First-principles data

formula  symmetry  theory  calculated electronic band gap [eV]
Hf5S8Sn2Te4  C2/m, no. 12  HSE06  0.51